Simulation summary

compound & case & functional & remark & optical effective mass of the holes [m_e] & unscreened plasma energy [eV] \\
\hline
Tl-substituted Si (Fd-3m, dopant site fraction 3.12%, dopant density 1.5×10²¹ cm⁻³) & periodic neutral impurities, r2SCAN lattice of the undoped host, spin-orbit coupling neglected & r²SCAN & the same calculation in HSE06 missed its lab check; the mass is rough, as the band is strongly mixed & 0.395 & 2.33 \\
Ta-substituted 2H-MoTe₂ (P63/mmc, 12.5% of the Mo sublattice, 1.6×10²¹ dopants/cm³) & layered bulk crystal, periodic neutral dopants, pristine r2SCAN+rVV10 cell, no SOC & LAK on r²SCAN+rVV10 geometries & the same calculation in HSE06 missed its lab check; the band is ill-defined at some k-points; the sampled k-points may miss some valleys & 1.48 & 1.23 \\
Si (Fd-3m) doped with 0.781 at.% substitutional B (3.9×10²⁰ cm⁻³) & periodic neutral impurities, r2SCAN lattice of the undoped host, spin-orbit coupling neglected & r²SCAN & the same calculation in HSE06 missed its lab check & 0.345 & 1.24 \\
Ta-substituted 2H-MoSe₂ (P63/mmc, 12.5% of the Mo sublattice, 2.0×10²¹ dopants/cm³) & layered bulk crystal, periodic neutral dopants, pristine r2SCAN+rVV10 cell, no SOC & HSE06 on r²SCAN+rVV10 geometries & this method missed its lab check; the sampled k-points may miss some valleys & 0.897 & 1.76 \\